Simulation summary

Within RPBE, the (0001) surface plane of niobium aluminum tin carbide (Nb4AlSnC2) (P-6m2, #187) is found to have a RPBE adsorption energy of O of -2.291 eV.

The (30-2) surface of SrPt2As2 (P21/c) was studied in RPBE, where its RPBE adsorption energy of O equals 0.292 eV, its E_ads of OOH (RPBE) equals 2.66 eV and its O adsorption energy minus OOH adsorption energy (RPBE) equals -2.36 eV.

Within RPBE, Ti4CN3 (01-18) (R-3m, #166) (slab: large) is found to have a RPBE adsorption energy of O of -0.40 eV.

ScRhSb (F-43m) was studied in RPBE (remark: −1.14 eV and −1.51 eV on other faces), where its RPBE adsorption energy of O equals -0.86 eV.